Computed values

We ran DFT (r2SCAN) on the (010) surface of HfSbTe in Immm (remark: perhaps lowered by a distortion) and found that its surface energy is 0.50 J/m².

Measurements on ZrO2 (monoclinic, P21/c) find a mean surface energy of 1.9 J/m² (surface enthalpy, derived from experimental data). When the (111) m-ZrO2 surface is calculated with DFT (r2SCAN), the surface energy is 1.35 J/m².

We ran DFT (r2SCAN) on the (20-21) hexagonal HfPtAl surface in P-62m, No. 189 and found that its surface energy is 1.96 J/m².

We ran DFT (r2SCAN) on the (02-21) surface of Sc4Ir3 in R-3 and found that its surface energy is 1.60 J/m².

When the (0001) trigonal MnCoCuGe2 surface in P3m1, No. 156 is calculated with DFT (r2SCAN), the surface energy is 1.29 J/m².

When the (10-12) hexagonal LiMnO4·3H2O surface in P6_3mc, No. 186 (spin-restricted) is calculated with r²SCAN+rVV10, the surface energy is 0.36 J/m².

We ran DFT (r2SCAN) on the (10-1) triclinic Na4SiO4 surface in P-1, No. 2 and found that its surface energy is 0.61 J/m².

When the (105) tetragonal Zr3TiO8 surface in I-42m, No. 121 is calculated with DFT (r2SCAN), the surface energy is 1.44 J/m².

We ran DFT (PBEsol) on the (110) cubic Y12Ni6Pb surface in Im-3, No. 204 (spin-restricted) and found that its surface energy is 1.19 J/m².

We ran DFT (r2SCAN) on the (111) Bi12ZrO20 sillenite surface and found that its surface energy is 0.53 J/m².

When the (10-10) rhombohedral V3Ru4Si surface in R-3m, No. 166 is calculated with DFT (r2SCAN), the surface energy is 2.65 J/m².

We ran DFT (r2SCAN) on the (100) cubic HgFe2O4 surface in Fd-3m, No. 227 and found that its surface energy is 0.73 J/m².

When the (001) surface of CaNdNiO4 in I4mm is calculated with DFT (r2SCAN), the surface energy is 1.14 J/m².

We ran DFT (r2SCAN) on the (210) orthorhombic TiIrSi surface in Pnma, No. 62 and found that its surface energy is 2.23 J/m².

We ran DFT (r2SCAN) on the (211) tetragonal CaLa2Se4 surface in I-42d, No. 122 and found that its surface energy is 0.63 J/m².

We ran DFT (r2SCAN) on the (111) full-Heusler Co2ZrSn surface and found that its surface energy is 2.20 J/m².

When the (102) surface plane of Sr-åkermanite (Sr2MgSi2O7) is calculated with DFT (r2SCAN) (remark: perhaps lowered by a distortion), the surface energy is 1.15 J/m².

When the (131) orthorhombic Sc2Ni2Sn surface in Cmmm, No. 65 (spin-restricted) is calculated with DFT (r2SCAN), the surface energy is 1.46 J/m².

We ran DFT (r2SCAN) on the (21-30) hexagonal Sc2Al surface in P6_3/mmc, No. 194 and found that its surface energy is 1.42 J/m².

We ran r²SCAN+rVV10 on the (100) tetragonal NaAg4F5 surface in I4/m, No. 87 and found that its surface energy is 0.64 J/m².

We ran DFT (r2SCAN) on the (110) surface of KNiTiS3 in P21/m and found that its surface energy is 0.39 J/m².

We ran r²SCAN+rVV10 on the (22-1) monoclinic Rb2TeS4 surface in C2/m, No. 12 and found that its surface energy is 0.33 J/m².

When the (11-20) rhombohedral Pb4Hf3TeO13 surface in R3m, No. 160 is calculated with DFT (r2SCAN), the surface energy is 1.18 J/m².

When the (1-10) surface of Bi4O7 in P-1 is calculated with r²SCAN+rVV10, the surface energy is 0.79 J/m².